DFT results

r2SCAN+rVV10 gives an atomically thin sheet of Ca2CdI6 (P-31m) (1 layer thick) a formation energy of -1.67 eV atom⁻¹.

DFT (r2SCAN) gives the (10-11) surface of Pt3Ag2 (R-3m) (film 9.6 angstroms in thickness) an average distance from each atom to its closest neighbor of 2.715 Å, a distance between the top and bottom atomic planes of the slab of 8.998 Å and a min. internuclear distance of 2.648 Å.

PET-OMAD-S (machine-learned potential) predicts that TlIn7Te4 (Cm) has a V/N of 30.5 Å3/atom.

DFT (r2SCAN) predicts that Zn substituting for Cu in BaLaCuS3 (Pnma) (1 in 8) has a calculated widest gap in the density of states around EF of 1.256 eV and a calculated energy gap between occupied and unoccupied states of 0.000 eV.

TASK predicts that Tl-site Cd in PdAgTl2Cl6 (I4/m) (site fraction 1/6) has a near-Fermi-level density of states (DOS, window half-width ≈ 0.4 eV) of 0.226 states/eV per atom.

DFT (PBEsol) gives a neutral P-on-Sb antisite in In3PSb2 (P-3m1) (periodic cell with 24 atoms) a near-Fermi-level density of states (DOS, window half-width ≈ 0.4 eV) of 0.458 states/eV per atom.

DFT (r2SCAN) gives the (10-10) surface of Sc4PdNi3 (R-3m) (film 3.9 angstroms in thickness) a surface energy per unit area of 1.56 J/m².

r2SCAN+SOC predicts that Cu4SnPb7 (P-43m) has a V/N of 24.8 Å3/atom.

DFT (PBEsol) predicts that the (0 1 0) surface of RbCo3O6 (C2/m) (film 12.6 angstroms in thickness) has a magnetic moment per atom of 0.33 μ_B/atom.

r2SCAN+D3(BJ) predicts that a neutral S-on-Ga antisite (site 3 of 3) in In5Ga3Se5S3 (P3m1) (supercell size: 48 atoms, reference: pure elements) has a formation energy E_f of 2.46 eV.

DFT (PBEsol) predicts that Mg3HgO2S2 (C2) has a polycrystalline longitudinal sound velocity of 4.967 km/s, a polycrystalline transverse sound velocity of 2.260 km/s and a Debye characteristic temperature from elastic data of 292.7 K.

hybrid DFT (HSE06) gives the (110) surface of Ir4RhAl5 (P4/mmm) (4.2 Å film) (remark: doubtful) an electron work function of 4.97 eV.